DFT results

Q: What does HSE06 give for As2Cu3W (P-4m2) (on the lattice of CrCu3As2)?
A: The calculated energy gap is 0.00 eV.

Task: estimate the HSE06 result for LiNi2Au9 (P-3m1) (on the lattice of LiPd2Au9).
Answer: calculated energy gap 0.00 eV

Task: estimate the PBEsol+D3 result for AsBiK2Li4 (Pmm2).
Answer: calculated energy gap 0.40 eV

Task: estimate the HSE06 result for C5Hf2Si3 (Imm2).
Answer: calculated energy gap 0.00 eV